First-principles data

NbGe2 (P6222), (0001) surface / RPBE / adsorption energy of whole N2 in RPBE -0.52 eV
Na2GeSe3 (100) surface (#14) / r2SCAN+rVV10 / ionization energy 4.86 eV
InGeSe (#166) / r2SCAN+rVV10 / density 5.41 g/cm³ / energy above competing phases 6 meV/atom / cohesive energy 3.57 eV/atom
Ca6HfO8 (Fm-3m), neutral Ca vacancy / r2SCAN+rVV10 / change of the net moment by a vacancy 1.97 μB
MgTi2O2(PO4)2 (#14) / py-sc-fermi, on r2SCAN's energies with HSE06's band edges (remark: or less) / log10 of the free holes per cm³ at 300 K 0.00
AsS2 (#5) / HSE / computed least direct gap 2.48 eV
Pb7Sn8MoTe16 (#42) / r2SCAN+rVV10 / shear modulus 22 GPa / Young's modulus 55 GPa
half-Heusler YNiBi / r²SCAN / volume 22.4 Å³ per atom